crystal  case  theory  remark  shift in the O K-edge absorption threshold with respect to the same atom without the defect [eV]  shift of the intensity-weighted mean energy of the O K-edge absorption vs. the same atom with the defect absent [eV]
amorphous In-Ga-Zn-O (In:Ga:Zn = 3:1:2)  O atom (neighbours Ga at 1.92 Å (which has 5 O), Zn at 2.07 Å (4 O), In at 2.12 Å (4 O), Zn at 2.25 Å (5 O); 3.31 Å from the defect) at an O vacancy (charge 0; the missing O was bonded to 3 In; nearest metals In at 1.9 Å, In at 1.9 Å, In at 2.3 Å, Zn at 3.5 Å and Zn at 3.5 Å)  LAK with a full core hole on r2SCAN geometries  such values missed their lab check; a learned potential made the glass  -0.64  0.06
non-crystalline In-Zn oxide of metal composition In:Zn = 5:1  O atom (neighbours Zn at 2.05 Å (which has 5 O), In at 2.14 Å (5 O), In at 2.17 Å (6 O), In at 2.17 Å (5 O); 3.39 Å from the defect) at an O vacancy (charge +2; the missing O was bonded to 3 In and 1 Zn; nearest metals Zn at 1.3 Å, In at 2.3 Å, In at 2.4 Å, In at 2.9 Å and Zn at 3.2 Å)  r2SCAN with a full core hole  such values missed their lab check; a learned potential made the glass; includes a lasting rearrangement of the glass  -0.25  -0.06
amorphous In-Zn oxide (In:Zn = 2:1)  O atom (of a hydroxyl; neighbours In at 2.21 Å (which has 5 O), In at 2.25 Å (6 O), In at 2.45 Å (6 O); H at 0.975 Å; 0.98 Å from the defect) at interstitial H (charge +1; as a hydroxyl; nearest metals In at 2.6 Å, In at 2.6 Å, In at 2.6 Å, In at 2.7 Å and Zn at 2.8 Å)  r2SCAN with a full core hole  such values missed their lab check; a learned potential made the glass; includes a lasting rearrangement of the glass  2.00  0.69
amorphous In-Ga-Zn-O (In:Ga:Zn = 2:3:1)  O atom (of a hydroxyl; neighbours In at 2.19 Å (which has 6 O), In at 2.20 Å (6 O), In at 2.32 Å (5 O); H at 1.005 Å; 1.01 Å from the defect) at interstitial H (charge +1; as a hydroxyl; nearest metals Ga at 2.6 Å, Zn at 2.6 Å, In at 2.7 Å, In at 2.7 Å and In at 2.7 Å)  r2SCAN with a full core hole  such values missed their lab check; a learned potential made the glass; the structure isn't a minimum in HSE06; includes a lasting rearrangement of the glass  1.73  0.86
amorphous In2O3  O atom (neighbours In at 2.06 Å (which has 5 O), In at 2.12 Å (6 O), In at 2.15 Å (6 O); 3.86 Å from the defect) at an O vacancy (charge +2; the missing O was bonded to 4 In; nearest metals In at 2.1 Å, In at 2.1 Å, In at 2.6 Å, In at 3.0 Å and In at 3.5 Å)  LAK with a full core hole on r2SCAN geometries  such values missed their lab check; a learned potential made the glass  -0.18  0.27
non-crystalline In-Zn oxide of metal composition In:Zn = 1:2  O atom (neighbours Zn at 1.87 Å (which has 3 O), Zn at 1.99 Å (4 O), Zn at 2.00 Å (4 O), Zn at 2.03 Å (4 O); 2.8 Å from the defect) at an O vacancy (charge +2; the missing O was bonded to 1 In and 3 Zn; nearest metals Zn at 1.6 Å, Zn at 2.2 Å, Zn at 2.2 Å, In at 3.2 Å and In at 3.3 Å)  r2SCAN with a full core hole  such values missed their lab check; a learned potential made the glass; includes a lasting rearrangement of the glass  -0.09  0.02
amorphous In-Ga-Zn-O (In:Ga:Zn = 3:2:1)  O atom (of a hydroxyl; neighbours Zn at 1.93 Å (which has 4 O), Zn at 1.94 Å (4 O); H at 0.983 Å; 0.98 Å from the defect) at interstitial H (charge +1; as a hydroxyl; nearest metals Zn at 2.4 Å, Ga at 2.5 Å, Zn at 2.5 Å, In at 2.9 Å and In at 3.1 Å)  LAK with a full core hole on r2SCAN geometries  such values missed their lab check; a learned potential made the glass  1.35  0.92
amorphous In-Ga-Zn-O (In:Ga:Zn = 1:3:2)  O atom (neighbours Ga at 1.89 Å (which has 4 O), Zn at 1.93 Å (3 O), Ga at 1.96 Å (5 O); 2.99 Å from the defect) at an O vacancy (charge 0; the missing O was bonded to 2 Ga and 1 Zn; nearest metals Ga at 1.5 Å, Ga at 1.6 Å, Zn at 1.9 Å, Ga at 3.5 Å and Zn at 3.5 Å)  LAK with a full core hole on r2SCAN geometries  such values missed their lab check; a learned potential made the glass  -0.68  0.11
amorphous Ga-Zn oxide (Ga:Zn = 1:1)  O atom (neighbours Ga at 1.86 Å (which has 4 O), Ga at 1.93 Å (4 O), Ga at 1.97 Å (4 O); 1.86 Å from the defect) at an O vacancy (charge +2; the missing O was bonded to 2 Ga and 1 Zn; nearest metals Ga at 2.0 Å, Ga at 2.4 Å, Zn at 2.7 Å, Ga at 3.5 Å and Ga at 3.7 Å)  r2SCAN with half a core hole  such values missed their lab check; a learned potential made the glass  -0.57  -0.08
amorphous In-Zn oxide (In:Zn = 1:3)  O atom (neighbours Zn at 1.94 Å (which has 4 O), Zn at 1.96 Å (4 O), Zn at 2.01 Å (4 O), Zn at 2.01 Å (3 O); 2.4 Å from the defect) at an O vacancy (charge 0; the missing O was bonded to 2 In and 1 Zn; nearest metals Zn at 1.2 Å, In at 1.9 Å, In at 2.1 Å, Zn at 3.2 Å and Zn at 3.4 Å)  r2SCAN with a full core hole  such values missed their lab check; a learned potential made the glass  -0.04  -0.10
amorphous InGaZnO4 of low density (5.53 g/cm³)  O atom (neighbours Ga at 1.83 Å (which has 4 O), Zn at 1.91 Å (4 O), Zn at 1.97 Å (4 O); 2.53 Å from the defect) at an O vacancy (charge 0; the missing O was bonded to 2 In and 2 Zn; nearest metals In at 1.6 Å, In at 1.9 Å, Zn at 2.4 Å, Zn at 3.1 Å and Ga at 3.6 Å)  LAK with a full core hole on r2SCAN geometries  such values missed their lab check; a learned potential made the glass  -0.44  -0.25
amorphous In-Ga-Zn-O (In:Ga:Zn = 3:1:1)  O atom (neighbours In at 2.03 Å (which has 5 O), In at 2.04 Å (5 O), In at 2.16 Å (6 O); 3.88 Å from the defect) at an O vacancy (charge 0; the missing O was bonded to 1 In and 2 Ga; nearest metals In at 1.4 Å, Ga at 1.8 Å, Ga at 2.3 Å, In at 3.5 Å and In at 3.5 Å)  r2SCAN with half a core hole  such values missed their lab check; a learned potential made the glass; it may ionize in a larger cell  -0.40  0.26